With r2SCAN meta-GGA, we obtain for V₂TaC₂ [C2/c] an intrinsic resistivity at 300 K of 26.0 uOhm cm.
With DFT (PBEsol), we obtain for Y3PSe2 [P-3m1] an intrinsic resistivity at 300 K of 22.0 uOhm cm.
With DFT (PBEsol), we obtain for Hf₂Ti₃N₄ [P3̄m1] an intrinsic resistivity at 300 K of 42.0 uOhm cm.
Calculations on MgZr₃Zn₂NiAl₂ [Amm2] with r2SCAN meta-GGA (remark: doubtful) yield an intrinsic resistivity at 300 K of 95.4 uOhm cm.
With r2SCAN meta-GGA, we obtain for RhPt₃ [Pmmm] an intrinsic resistivity at 300 K of 12.8 uOhm cm.
Calculations on ZrNbAlC [P-3m1] with r2SCAN meta-GGA yield an intrinsic resistivity at 300 K of 38.8 uOhm cm.
Calculations on LaMgAg₂In₂ [P3̄m1] (constrained to the SrMgAg₂In₂ lattice) with r2SCAN meta-GGA yield an intrinsic resistivity at 300 K of 33.8 uOhm cm.
Calculations on Ta2W3Mo2 [R-3m] with DFT (PBEsol) yield an intrinsic resistivity at 300 K of 5.1 uOhm cm.
With r2SCAN meta-GGA, we obtain for ZrAl [P4/mmm] an intrinsic resistivity at 300 K of 19.1 uOhm cm. When ZrAl (Cmcm) is measured, the resistivity is 105 μΩ cm (293 K).
With r2SCAN meta-GGA, we obtain for ScZnIn [F4̄3m] (remark: doubtful) an intrinsic resistivity at 300 K of 34.8 uOhm cm.
Calculations on ordered TiTa₀.₅Nb₀.₅C₂ [Pmmm] with DFT (PBEsol) yield an intrinsic resistivity at 300 K of 15.8 uOhm cm.
With DFT (PBEsol), we obtain for MgAg3 [I4/mmm] an intrinsic resistivity at 300 K of 2.8 uOhm cm.